Simulation summary

According to r2SCAN+U, VWO4 (space group Pbcn) has a magnetic moment of 0.50 Bohr magnetons per atom.